{"formula": "InBa2SbO6", "sg": "#225", "case": "positive charge carriers (holes)", "xc": "r2SCAN + SOC", "highest power factor over relaxation time (300 K) [×10¹⁰ W/(m K² s)]": 32, "highest power factor over relaxation time (600 K) [×10¹⁰ W/(m K² s)]": 54, "highest power factor over relaxation time (900 K) [×10¹⁰ W/(m K² s)]": 62}
{"formula": "BeZnSi2N4", "sg": "#82", "xc": "r2SCAN", "energy above hull [meV/atom]": 51, "cohesive energy [eV/atom]": 5.35, "density [g/cm³]": 4.18}